{"compound": "hydroxylated monoclinic HfO2(-111), with 2.3 terminal OH and 2.3 bridging OH per nm²", "system": "surface Hf atom (bonded to 6 O, and to N of the adsorbate; 1.6 Å below the adsorbate-free surface's top heavy atom) beside intact adsorbed pyridine, coverage 0.76 per nm²", "method": "PBEsol ΔSCF on r2SCAN+rVV10 geometries", "remark": "its lab check passed, but had no case like this; less sure for a transition metal in a compound", "Hf 4f7/2 BE shift from the substrate signal [eV]": 0.19}